DFT results

compound, space group, system, method, remark, mean electron mass [electron masses]
NaLiSc2S4, P3m1, -3% biaxial strain in the (0001) plane, GGA-PBEsol, -, 0.68
monoclinic C₁₂H₁₄N₄O₂, P2₁/c, at 1.5 GPa, rVV10, -, 2.25
tetragonal CdPb₆S₇, I4/mmm, -, r²SCAN, -, 0.26
trigonal GeS₇Sb₄, P3̄m1, -0.75% biaxial strain in the (0001) plane, GLLB-SC, -, 0.25
hexagonal I₃Lu, P6₃/m, +1.8% shear strain between [0001] and [11-20], r²SCAN+D3(BJ), doubtful: the differences between the cells may be largely numerical noise or rounding, 0.78
tetragonal MgNa₂S₄Si, I4̄2m, -, HSE, -, 0.28
triclinic As₄O₇S, P1̄, at 4.5 GPa, SOGGA, -, 1.04
C10H8Br2Cl2N2Pd, P-1, at 2 GPa, r²SCAN+D3(BJ)-ATM, doubtful, 6.25
monoclinic Cu₂GeHgS₃Se, Cm, -, HSE, -, 0.13
trigonal IMgO₆Tl, P312, -, TASK, -, 0.27
triclinic C₁₆H₄Cl₄N₄, P1̄, "+1% biaxial strain in the (010) plane, other dimensions held", r²SCAN+D3(BJ), doubtful, 5.05
monoclinic C₆H₈N₈O₈, C2/m, at 6 GPa, r²SCAN+D3(BJ), -, 1.24